Simulation summary

| compound | symmetry | functional | remark | mixing energy relative to Co<sub>2</sub>Si and Co<sub>2</sub>Ge in the Pnma structure [meV/atom] |
|---|---|---|---|---|
| Co4SiGe | Pmn21 | DFT (r2SCAN) | doubtful | 9.778 |